DFT results

[r²SCAN+rVV10 shifted to the HSE06 gap] C2H2BF3IN (P21/c): direct absorption edge (α = 1 μm⁻¹) = 4.05 eV, calculated absorption onset relative to the band gap = 0.07 eV, direct absorption edge (α = 10 μm⁻¹) = 6.41 eV, α_dir(589 nm) = 0.00 per μm, ideal solar cell efficiency for a 0.5 μm thick absorber with direct absorption only = 0.0 %